Computed values

At the HSE06 hybrid DFT level, a Si vacancy near the interface of SiO2 on Si0.75Ge0.25(110) strained to Si (0.8 Å into the Si0.75Ge0.25 from interface 2, at a site bonded to 1 O + 3 Si) (remark: one site in one model; one charge is only metastable; includes a wider rearrangement of the stack; not converged with the cell's size; this method missed its lab check) shows an ε(-1/-2) − E_VBM, Si0.75Ge0.25 of 1.49 eV, a depth of the (-1/-2) level below the Si0.75Ge0.25 conduction band minimum of -0.60 eV, a (-1/-2) charge transition level above the VBM of amorphous SiO2 of 5.36 eV and a thermodynamic transition level (-1/-2), energy below the conduction band minimum of amorphous SiO2 of 2.11 eV.
At the HSE06 hybrid DFT level, S on Si's site with added H near the interface of pseudomorphic Si0.75Ge0.25 on Si(001) (3.3 Å into the Si0.75Ge0.25 from interface 1) (remark: one site in one model; this method missed its lab check) shows an ε(+1/0) − E_VBM, Si0.75Ge0.25 of 0.85 eV.
At the HISS level, near-interface Au_Si–H complex in HfO2/SiO2/Si0.75Ge0.25(001) with Si0.75Ge0.25 strained to Si (3.0 Å into the Si0.75Ge0.25 from interface 1, the upper (001) face of Si0.75Ge0.25 against SiO2) (remark: one site in one model; one charge is only metastable; not checked against measurements) shows an ε(+1/0) − E_VBM, Si0.75Ge0.25 of -0.20 eV and an ε(-1/-2) − E_VBM, Si0.75Ge0.25 of 1.25 eV.